Computed values

## dipotassium ditelluride in Pbam, no. 55
r2SCAN results
theoretical min. direct gap: 1.094 eV

## Ta2O5 in Pmmn, -3% uniaxial strain along [010]
r2SCAN results
maximum first-shell bond length around oxygen: 2.145 angstrom
average transverse strain: 1.060 %

## ZrNb2ReS8 in P3m1, -1.6% biaxial strain in the (0001) plane
rVV10 results
remark: doubtful: the cells may be in different spin or electronic states, so their differences needn't come from the stated change
total magnetic moment per atom: 0.02 Bohr magnetons per atom

## delafossite CuAlO2 in R-3m, +3% biaxial strain in the (10-10) plane
r2SCAN+rVV10 results
E(ε) − E(0): 26.05 meV per atom
average in-plane stress (σxx + σyy)/2 (tensile > 0): 13.36 GPa

## Pb5S2Se2Te in R3m
AM05 results
volume: 28.4 A^3/atom

## Nb3Mo3N4 in P4mm
MS0 results
average DOS within approximately ±0.2 eV of the Fermi level: 0.359 states/eV per atom

## HfTaV2Ge2 in P4mm, no. 99
r2SCAN results
bulk resistivity at room temperature: 25.3 uOhm cm

## Cs4AuCuAs2 in C2/m, no. 12, +1.5% uniaxial strain along [100], other dimensions held
r2SCAN results
lowest zone-center optical phonon frequency (negative if imaginary): 32.78 cm⁻¹

## InAuSb2 in P-4m2, no. 115, on the lattice of InGaSb2
HLE17 results
theoretical bandgap energy: 0.00 eV

## HfTaAl4 in F-43m, no. 216
PET-MAD-S 1.6 (machine-learned potential) results
remark: without LO-TO splitting
highest Γ-point phonon frequency: 543 cm⁻¹

## CoMn3Ni4 in P4/mmm, no. 123, +1.6% uniaxial strain along [110]
OFR2 results
remark: not the ground state
average DOS within approximately ±0.2 eV of the Fermi level: 1.108 states/eV per atom
spin polarization near EF: 21.46 %
maximum atom-resolved spin moment: 1.983 μ_B

## AgRhS2 in R3m
SevenNet-l3i5 (machine-learned potential) results
lowest zone-center optical phonon frequency (negative if imaginary): -29.88 cm⁻¹

## HfNb2C2 in Immm, no. 71
MACE-MPA-0 (machine-learned potential) results
B0: 202 GPa

## bismuth indate in R3c, no. 161
PET-OMAD-S (machine-learned potential) results
remark: without LO-TO splitting
highest Γ-point phonon frequency: 584 cm⁻¹

## Li3NbSe3Te in R3m
r2SCAN results
theoretical min. direct gap: 2.558 eV

## TiNbRu3Al in Amm2
PBEsol results
volume: 14.3 A^3/atom